DFT results

Sn₄Pb₄S₂TeSe₅ (space group Pm) by revTPSS (remark: doubtful: it includes the strain energy of another functional's geometry) -> E_mix (ref. Pb₂Sn₂SSe₃ and Pb₂Sn₂STe₃, both R-3m) 9.755 meV/atom